compound  system  functional  remark  result
a-SiO2 with an OH site density of 4.1 sites/nm²  reaction O-[C3H9Si]* + Cu(hfac)2 → O-Cu(hfac)* + [C3H9Si]hfac (Cu(hfac)2 = bis(hexafluoroacetylacetonato)copper) at a full inhibitor layer of (dimethylamino)trimethylsilane (bound by SiMe3(NMe2) + H* → SiC3H9* + C2H7N; 2.8 per nm²), supercell area of 1.45 nm²  optB88-vdW//r2SCAN+rVV10  not checked against measurements; one patch of a glass that a learned potential made; the slab has a lower form  transition-state energy relative to the separated reactants 1.38 eV; reaction energy from the separated reactants to the adsorbed products 0.58 eV; ΔE, separated reactants → separated products 0.93 eV
m-HfO2(-111) with surface hydroxyls present as bridging OH (2.3 nm⁻²) and terminal OH (2.3 nm⁻²)  reaction [C4H9S]* + HfCl4 → Cl* + [C4H9S]HfCl3* at a full inhibitor layer of butanethiol (bound by BuSH + OH* → C4H9S* + H2O; 3.8 per nm²), supercell area of 1.31 nm²  HSE06-D3(BJ)//r2SCAN+rVV10  not checked against measurements; the top may be a constrained point on the way into the layer; the top of the way in, as none of the reaction's own was located  transition-state energy relative to the separated reactants -0.53 eV
clean (0001) surface of ruthenium  reaction Ru-[C4H10Si]* + HfCl4 → Ru-HfCl3* + [C4H10Si]Cl at a full inhibitor layer of butylsilane (bound by SiH3(nBu) → SiC4H10* + H2; 6.3 per nm²), supercell area of 1.57 nm²  r2SCAN+rVV10  not checked against measurements; from a constrained structure, not a true saddle; the reference layer relaxed to a lower form  transition-state energy relative to the separated reactants 4.69 eV; surface reaction barrier starting from the adsorbed state 5.06 eV
hydroxylated (0001) face of hexagonal wurtzite ZnO with OH in bridging positions at 5.6 groups per nm²  reaction O-H* + HfCl4 → O-HfCl3* + HCl at a full inhibitor layer of butanethiol (bound by BuSH + OH* → C4H9S* + H2O; 5.5 per nm²), less one molecule per cell,, supercell area of 1.44 nm²  rev-vdW-DF2//r2SCAN+rVV10  not checked against measurements; from a constrained structure, not a true saddle; the polar slab has an unscreened field; the top may be a constrained point on the way into the layer  transition-state energy relative to the separated reactants 0.15 eV; ΔE‡ shift of the TS level by the inhibitor (inhibited − uninhibited, best site on each) 2.55 eV
bare TiN(100)  reaction Ru(tmm)(CO)3 → Ru(tmm)(CO)2* + CO* (Ru(tmm)(CO)3 = tricarbonyl(trimethylenemethane)ruthenium) at a full inhibitor layer of CF3C2H4SH (bound by CF3C2H4SH → C3H4SF3* + ½ H2; 5.6 per nm²), 1.78 nm² cell  rev-vdW-DF2//r2SCAN+rVV10  not checked against measurements; from a constrained structure, not a true saddle  transition-state energy relative to the separated reactants 8.61 eV; surface reaction barrier starting from the adsorbed state 8.83 eV; ΔE‡ shift of the TS level by the inhibitor (inhibited − uninhibited, best site on each) 8.91 eV
distorted cubic TaN(100), bare  reaction Ru(EtCp)(dmpd) → C14H19Ru* + H* (by C-H scission, on the surface's metal atoms; Ru(EtCp)(dmpd) = (2,4-dimethylpentadienyl)(ethylcyclopentadienyl)ruthenium), supercell area of 1.54 nm²  RPBE//r2SCAN+rVV10  r2SCAN+rVV10 missed its lab check on barriers; a higher saddle may lie on the way; a structure isn't fully relaxed; its electronic state is in doubt; other bonds change too; the ideal slab's distortion is peculiar to this cell  transition-state energy relative to the separated reactants 1.38 eV
a-Al2O3 with an OH site density of 7.2 sites/nm²  reaction [C5H7O2]* + Hf(NMe2)4 → NMe2* + [C5H7O2]Hf(NMe2)3* (Hf(NMe2)4 = tetrakis(dimethylamido)hafnium) at a full inhibitor layer of acetylacetone (enol) (bound by Hacac + OH* → C5H7O2* + H2O; 3.6 per nm²), supercell area of 1.11 nm²  optB88-vdW//r2SCAN+rVV10  not checked against measurements; from a constrained structure, not a true saddle; one patch of a glass that a learned potential made; the slab has a lower form; the top may be a constrained point on the way into the layer  transition-state energy relative to the separated reactants 1.26 eV
a-WO3 with 4.1 OH/nm² (W native oxide model)  reaction O-H* + Ru(EtCp)2 → O-Ru(EtCp)* + EtCpH (Ru(EtCp)2 = bis(ethylcyclopentadienyl)ruthenium) at a full inhibitor layer of 3-hexyne (bound by hexyne + H* → C6H11*; 2.7 per nm²), less one molecule per cell,, supercell area of 1.46 nm²  optB88-vdW//r2SCAN+rVV10  not checked against measurements; from a constrained structure, not a true saddle; one patch of a glass that a learned potential made  transition-state energy relative to the separated reactants 0.77 eV; surface reaction barrier starting from the adsorbed state 2.02 eV; ΔE‡ shift of the TS level by the inhibitor (inhibited − uninhibited, best site on each) 1.15 eV
bare WC(0001), ending in W  reaction Ru(tmm)(CO)3 → Ru(tmm)(CO)2* + CO* (Ru(tmm)(CO)3 = tricarbonyl(trimethylenemethane)ruthenium), 0.88 nm² cell  rev-vdW-DF2//r2SCAN+rVV10  r2SCAN+rVV10 missed its lab check on barriers; a lower path may exist  transition-state energy relative to the separated reactants -5.48 eV
a-Si3N4 with 4.3 NH2/nm² and 4.3 NH/nm²  reaction N-H* + Mn(EtCp)2 → N-Mn(EtCp)* + EtCpH (Mn(EtCp)2 = bis(ethylcyclopentadienyl)manganese), supercell area of 1.16 nm²  rev-vdW-DF2//r2SCAN+rVV10  r2SCAN+rVV10 missed its lab check on barriers; its edge-sharing tetrahedra may be unusually reactive; one patch of a glass that a learned potential made; the gas's spin state is unsure; the slab has a lower form  transition-state energy relative to the separated reactants -0.36 eV
clean (110) surface of tungsten  reaction [C6H5N]H* + Ta(NtBu)(NMe2)3 → [C6H5N]Ta(NtBu)(NMe2)2* + HNMe2 (Ta(NtBu)(NMe2)3 = (tert-butylimido)tris(dimethylamido)tantalum) at a full inhibitor layer of aniline (bound by aniline → C6H6N* + ½ H2; 2.7 per nm²), supercell area of 1.48 nm²  optB88-vdW//r2SCAN+rVV10  not checked against measurements  transition-state energy relative to the separated reactants 0.16 eV; surface reaction barrier starting from the adsorbed state 1.34 eV; reaction energy from the separated reactants to the adsorbed products -0.66 eV; ΔE, separated reactants → separated products -0.61 eV
wurtzite CoO(0001) with 5.7 bridging OH per nm² (a model of cobalt's native oxide)  reaction O-H* + Ru(tmm)(CO)3 → O-Ru(CO)3(tmm·H)* (Ru(tmm)(CO)3 = tricarbonyl(trimethylenemethane)ruthenium) at a full inhibitor layer of butanethiol (bound by BuSH + OH* → C4H9S* + H2O; 5.7 per nm²), less one molecule per cell,, 1.40 nm² cell  optB88-vdW//r2SCAN+rVV10  not checked against measurements; a higher saddle may lie on the way; from a constrained structure, not a true saddle; this method nearly closes the oxide's gap  transition-state energy relative to the separated reactants 2.54 eV; surface reaction barrier starting from the adsorbed state 3.20 eV; ΔE‡ shift of the TS level by the inhibitor (inhibited − uninhibited, best site on each) 2.38 eV